DFT results

According to HSE06, Pt on Ge's site in diamond-cubic Ge in Fd-3m (remark: an unsure finite-size correction; unreliable, as a larger cell changes the relaxation energy greatly; this method missed its lab check on levels) has a mean phonon energy (hole capture at charge -1) of 23 meV.

At the HSE06 level, Fe_W with an adjacent S vacancy in freestanding single-layer 2H-WS2 (remark: such sites, shapes and spins missed their lab check) shows a distance from the Fe atom to its nearest neighbour, S (charge +1) of 2.28 Å, a Bader charge of the Fe atom (charge +1) of 0.83 e, a distance from the Fe atom to its nearest neighbour, S (charge 0) of 2.28 Å, a Bader charge of the Fe atom (charge 0) of 0.98 e, a net spin moment (charge -1) of 3 μB and a distance from the Fe atom to its nearest neighbour, S (charge -1) of 2.28 Å.

According to B3LYP-D4/C-PCM, the first transition state in the aqueous cleavage of the Si-N bond of Si(OH)3-NHSi(OH)3 (a cluster model of silicon nitride) by water (helped by H3PO4) (3 further explicit waters, etchant at 1 mol/L, associative path; at this point: Si-O forms) has a Si-N distance (bond to the leaving group) of 1.887 Å, a magnitude of the imaginary frequency of 136 cm-1, a Si-O distance (forming bond) of 2.332 Å and an angle between the forming bond and the bond to the leaving group of 178 degrees.

According to rev-vdW-DF2, bilayer H-MoTe2 with 3R-type AbA BcB stacking (anion sites in capitals, lowest plane first, at a biaxial strain of -2%) (remark: not checked against measurements) has an electrostatic potential step (vacuum above minus below) of -47.0 mV, an interlayer shear mode of rigid layers of 15.5 cm-1, an interlayer breathing mode of rigid layers of 24.2 cm-1, a splitting of the top two valence bands at K of 56 meV and a mean electrostatic potential at the upper layer's atoms minus the lower's of -43.4 mV.

According to scalar-relativistic r2SCAN, the isolated neutral Cr–Sn diatomic system (in the lowest electronic state located) has a highest occupied orbital energy (0.3 Å apart) of -5.25 eV, a highest occupied orbital energy (0.35 Å apart) of -5.72 eV, a highest occupied orbital energy (0.4 Å apart) of -5.72 eV, a highest occupied orbital energy (0.45 Å apart) of -5.80 eV, a highest occupied orbital energy (0.5 Å apart) of -5.73 eV and a highest occupied orbital energy (0.6 Å apart) of -4.54 eV.

At the LC-ωPBE-D3(BJ)/SMD//B3LYP-D4 level, the aqueous Ge(OH)2F-OSiH3 + HCl reaction (Ge–O cleavage, SiGe oxide cluster model) (3 more waters included explicitly, 1 mol dm⁻³ etchant with its components already associated, proceeds associatively) (remark: this method missed its lab check; in ωB97M-V/SMD it lies below a neighboring minimum, so is no barrier from that side) shows a Gibbs energy of the second transition state relative to the separated reactants (H transfer, 25 °C) of 16.5 kJ/mol.

At the r2SCAN-D4//ωB97X-D3(BJ) level, the ionizing electron–ZrCl(NH2)2 collision producing ZrCl(NH2) + NH2⁺ + 2e in the gas phase (remark: not checked against measurements; a ground state's spin is unsure) shows a thermochemical threshold energy at 0 K of 15.49 eV.

At the HSE06 level, a Ge dangling bond (backed by two Ge and one O) with P in place of the Ge near the interface of Al2O3 on Ge(001) (at a depth of 0.2 Å in Ge, measured from interface 2 between its lower (001) face and Al2O3) (remark: one site in one model; shallow levels aren't counted) shows a stable charge across the gap of Ge of 0.00 e.